DFT results

SrPd2Sn2 [P4/nmm] / DFT (r2SCAN) / nearest neighbours (Pd–Sn) 2.66 Å / nearest neighbours (Sr–Pd) 3.53 Å